DFT results

[DFT (r2SCAN)] SrFeGaP (P4/nmm): PDOS(EF) of strontium 4d orbitals per eV per atom of Sr = 0.37, PDOS(EF) of iron 3d orbitals per eV per atom of Fe = 0.63, PDOS(EF) of gallium 4s orbitals per eV per atom of Ga = 0.056, PDOS(EF) of gallium 4p orbitals per eV per atom of Ga = 0.49, PDOS(EF) of phosphorus 3p orbitals per eV per atom of P = 0.11
[DFT (r2SCAN)] La6Pt5Au (C2/m): PDOS(EF) of lanthanum 5d orbitals per eV per atom of La = 0.55, PDOS(EF) of lanthanum 4f orbitals per eV per atom of La = 0.080, PDOS(EF) of platinum 5d orbitals per eV per atom of Pt = 0.055, PDOS(EF) of gold 5d orbitals per eV per atom of Au = 0.023
[DFT (r2SCAN)] FeRu2Rh9 (P4/mmm): PDOS(EF) of iron 3d orbitals per eV per atom of Fe = 0.62, PDOS(EF) of ruthenium 4d orbitals per eV per atom of Ru = 1.45, PDOS(EF) of rhodium 4d orbitals per eV per atom of Rh = 0.83
[DFT (r2SCAN)] Cu4Au4Zn (I4/mmm): PDOS(EF) of copper 3d orbitals per eV per atom of Cu = 0.10, PDOS(EF) of gold 5d orbitals per eV per atom of Au = 0.084, PDOS(EF) of zinc 3d orbitals per eV per atom of Zn = 0.006
[DFT (r2SCAN)] CrFe2 (I4/mmm): PDOS(EF) of chromium 3d orbitals per eV per atom of Cr = 1.15, PDOS(EF) of iron 3d orbitals per eV per atom of Fe = 0.49
[DFT (r2SCAN)] Rh2Ge (Pnma): PDOS(EF) of rhodium 4d orbitals per eV per atom of Rh = 1.07, PDOS(EF) of germanium 4s orbitals per eV per atom of Ge = 0.030, PDOS(EF) of germanium 4p orbitals per eV per atom of Ge = 0.15
[DFT (r2SCAN)] Au2PdGa (Fmmm): PDOS(EF) of gold 5d orbitals per eV per atom of Au = 0.097, PDOS(EF) of palladium 4d orbitals per eV per atom of Pd = 0.29, PDOS(EF) of gallium 4s orbitals per eV per atom of Ga = 0.091, PDOS(EF) of gallium 4p orbitals per eV per atom of Ga = 0.34
[DFT (r2SCAN)] Co2RhIr3 (R-3m): PDOS(EF) of cobalt 3d orbitals per eV per atom of Co = 0.98, PDOS(EF) of rhodium 4d orbitals per eV per atom of Rh = 1.02, PDOS(EF) of iridium 5d orbitals per eV per atom of Ir = 1.05